adsorbate-free m-ZrO2(001), etch step CH3Cl(g) → CH3 (on 1 O) + Cl (on 2 Zr) (CH3Cl breaking its C-Cl bond), 1.07 nm² supercell; r2SCAN+rVV10 (remark: the surface is metastable, as it has a lower form); interatomic Cl-C distance in the activated complex (bond cleaved by the reaction): 2.46 Å; minimum possible magnitude of the TS imaginary frequency: 538 cm^-1